oxidation of the Si–Si bond in the silicon cluster model Si(OH)$_{3}$-SiH$_{3}$ by HO$_{2}$⁻ in aqueous solution, explicit solvation by 4 extra waters, 1 molar etchant, oxidation in more than one elementary step | r²SCAN-D4/SMD//B3LYP-D4 (remark: this method missed its lab check) | Gibbs energy of the reactant complex relative to the separated reactants (25 °C): -20.7 kJ/mol | Gibbs energy of the first transition state relative to the separated reactants (Si-O forms, 25 °C): 20.5 kJ/mol | Gibbs energy of the intermediate relative to the separated reactants (adduct, 25 °C): -4.2 kJ/mol | Gibbs energy of the second transition state relative to the separated reactants (Si-O forms, Si-Si breaks, O-O breaks and H transfer, 25 °C): -8.0 kJ/mol | Gibbs energy of the product complex relative to the separated reactants (25 °C): -557.5 kJ/mol
free pair of neutral boron and sulfur atoms, screened-to-unscreened ratio of the internuclear potential, for the lowest state found | scalar-relativistic r²SCAN (remark: not checked against measurements) | screening function (1.3 Å apart): -0.00294 | screening function (1.4 Å apart): -0.00587
low-density a-InGaZnO$_{4}$ (ρ = 4.75 g/cm³), Ga atom (bonded to 4 O at 1.82 to 1.89 Å), pristine, quenched model 8 | HSE06 on r²SCAN geometries (remark: such values missed their lab check; a learned potential made the glass) | quadrupole coupling C_Q of ⁷¹Ga: -20.6 MHz
hydroxylated β-Ga$_{2}$O$_{3}$(010) (5.8 terminal and 5.8 bridging OH/nm²) after adsorption of 5.8 HCl/nm², surface unit cell of 1.37 nm² | r²SCAN+rVV10 (remark: a rebuilt layer, which a real surface needn't reach) | mean Bader charge before the modification (surface Ga bonded to 1 Cl of the added atoms): 2.00 e | mean Bader charge after the modification (surface Ga bonded to 1 Cl of the added atoms): 2.01 e | mean length of the intact back bonds to O before the modification (surface Ga bonded to 1 Cl of the added atoms): 1.939 Å | mean length of the intact back bonds to O after the modification (surface Ga bonded to 1 Cl of the added atoms): 1.968 Å
thermal ALD of NiSi2 on Si-terminated NiSi2(111) from Ni(dmap)2, then Si3H8, doses: 10 Pa for 2 s then 100 Pa for 10 s, with 5 s purges, dmap: 1-dimethylamino-2-propoxide | a mean-field microkinetic model on RPBE//rev-vdW-DF2 (worse than guessing on published processes) (remark: this model missed its lab check; growth from the precursor alone may be false; the model has no sink for the precursor's carbon, so any that stays limits growth; saturation is unsure, as dense layers rebuild the surface; no growth of NiSi2; that may be false, as this functional puts deposition too far uphill) | net Ni growth per cycle (100 °C): 0.00 atoms/nm² | net Si growth per cycle (100 °C): 0.00 atoms/nm² | net Ni growth per cycle (200 °C): 0.00 atoms/nm² | net Si growth per cycle (200 °C): 0.00 atoms/nm² | net Ni growth per cycle (300 °C): 0.00 atoms/nm² | net Si growth per cycle (300 °C): 0.00 atoms/nm²
bixbyite In$_{2}$O$_{3}$, substitutional Mg impurity at the In site, charge 0, spin 1/2, on the In site with 6 O at a mean 2.19 Å, about C2 symmetry, nucleus: In with 6 O at 2.17 to 2.23 Å, 4.74 Å from the atom with the most spin, mean of 2 alike | PBEsol on HSE06 geometries (remark: a lower, rearranged state exists; the isotropic part lacks core polarization) | isotropic ¹¹⁵In hyperfine coupling a: -10.1 MHz | axial ¹¹⁵In hyperfine coupling b (A∥ = a + 2b): 0.45 MHz
α-quartz SiO2 [P3221], P on O's site, net spin 1 μB at charge 0 and 0 μB at charge -1 | DD-r²SCAN (remark: such barriers missed their lab check, and real ones can be far lower) | classical capture barrier from the configuration-coordinate curves (electron capture at charge 0): 2.03 eV | Marcus capture barrier (electron capture at charge 0): 1.92 eV
the gas-phase silylation AlH(CH3)2 + SiH4 → AlH(SiH3)(CH3) + CH4 | ωB97M-V//ωB97X-D3(BJ) (remark: not checked against measurements) | activation enthalpy at 298 K (from separated reactants, singlet path): 135.8 kJ/mol
the gas-phase dissociative ionization e⁻ + In(NH2)2 → In(NH2) + NH2⁺ + 2 e⁻ | r²SCAN-D4//ωB97X-D3(BJ) (remark: not checked against measurements) | thermochemical threshold energy at 0 K: 12.33 eV
clean (0001) surface of ruthenium, reaction C4H10O3P* + H2O → BuPO3H2 + OH* at a full inhibitor layer of butylphosphonic acid (bound by BuPO3H2 → PC4H10O3* + ½ H2; 5.7 per nm²), supercell area 1.57 nm², p$_{gas}$ = 10 Pa | transition-state theory on rev-vdW-DF2//r²SCAN+rVV10 (remark: r2SCAN+rVV10 missed its lab check on layers' densities and losses; a higher saddle may lie on the way; a lower path may exist; other bonds change too) | log10 of the reverse rate constant in s⁻¹ (250 °C): 10.8
m-ZrO$_{2}$, substitutional Hg impurity at the Zr site, N↑ − N↓ equivalent to 0 μB at q = 0 and 1 μB at q = -1, higher-lying local minimum at q = -1 | DD-r²SCAN (remark: one charge is never the lowest (negative U); such values missed their lab check) | relaxation energy (charge 0, from the geometry of charge -1): 1.78 eV | relaxation energy (charge -1, from the geometry of charge 0): 1.31 eV
the gas-phase dissociation Ru(EtCp)Et⁺ → RuEt⁺ (rearranged) + EtCp | ωB97M-V//ωB97X-D3(BJ) (remark: not checked against measurements) | dissociation energy at 0 K: 4.40 eV